Crystal  Space group  Method  V/N [A^3/atom]
Pb$_2$TiO$_4$  Fmm2  r2SCAN+rVV10  14.3